Simulation summary

compound; system; method; remark; area-normalised count of contacts from film nitrogen to electrode rhodium [per nm²]; closest N(film)···Rh(electrode) contact [angstrom]; ⟨d⟩ of N(film)–Rh(electrode) contacts [angstrom]; area-normalised count of contacts from film scandium to electrode rhodium [per nm²]; closest Sc(film)···Rh(electrode) contact [angstrom]; ⟨d⟩ of Sc(film)–Rh(electrode) contacts [angstrom]
a shorted capacitor of wurtzite Al0.67Sc0.33N (0001) between Rh(110) electrodes; 8 cation planes thick, ordered alloy with zigzag chains of the rarer cation, fcc Rh strained to fit the film, abrupt single-domain model, at the interface that the polarization points away from; r2SCAN+rVV10; "not checked against measurements; the electrode is strained by up to 5.0%"; 9.6; 1.99; 2.08; 10.9; 2.69; 3.11